Simulation summary

- otherwise H-covered Si(001)-2×1, with its top layer of Ge, band of the antisymmetric B-H stretch of BH2 bonded to two Ge (one mode per cell) at the reacting site after the step B2H6(g) → BH3* + BH3(g) (at the two atoms of one dimer (bare Ge and bare Ge)), 2.4 nm² cell: rev-vdW-DF2 (remark: not checked against measurements; the product may have lower forms) infrared intensity (per cell, field normal to the surface) 0.0 km/mol
- a-SiO2 surface at a coverage of 4.1 OH/nm², band of the twist of CH2 bonded to C and N (2 modes per cell) at the reacting site after the step O-H* + O-Hf(NEtMe)3* → (O)2Hf(NEtMe)2* + HNEtMe (earlier: Hf(NEtMe)4 binds at O-H and loses NEtMe as HNEtMe), in-plane cell area of 1.5 nm²: PBEsol (remark: not checked against measurements; one small patch, and a learned potential made the glass; the product may have lower forms; rough, from few k-points) infrared intensity (per cell, summed over both in-plane directions) 10 km/mol